First-principles data

| crystal | space group | theory | remark | formation energy [eV per atom] |
|---|---|---|---|---|
| LaNaO6Ru2 | P4/mmm, #123 | MACE-MPA-0 (machine-learned potential) | - | -1.80 |
| HfMoS2Te2 | P3m1 | rev-vdW-DF2 | - | -0.79 |
| BaS3Sn | P3m1, #156 | DFT (PBEsol) | - | -0.82 |
| Co5N8 | F-43m, #216 | DFT (r2SCAN) | doubtful: it includes the strain energy of another functional's geometry | 0.68 |